Task: estimate the r²SCAN result for YNiGa5 (space group P4/mmm, #123).
Answer: formation energy -0.48 eV per atom

Task: estimate the HSE06 result for Cs3CdTe3 (space group C2/m, #12).
Answer: calculated least direct gap 1.71 eV

Q: What does r²SCAN give for B2 DyAl?
A: The density is 6.84 g/cm³, the energy above competing phases is 37 meV/atom and the states at Fermi level is 0.31 per eV per atom.
Experimentally, DyAl (rhombic, Pbcm) has a density of 6.783 g/cm³ (X-ray density).

Q: What does the study of a defect (r2SCAN, against HSE06's band edges) give for Cr on Zn's site in Zn3TeS2 (space group Cc)?
A: The defect's formation energy in mid-gap, under the growth that favours it is 0.74 eV.